Calculated properties

NiSi3 in P21/m, (100) surface | r²SCAN (remark: on (100), nearest to Si) | barrier to splitting adsorbed H2O in r2SCAN 0.64 eV | barrier to splitting gaseous H2O in r2SCAN 0.30 eV | transition-state energy for splitting H2O in r2SCAN 0.296 eV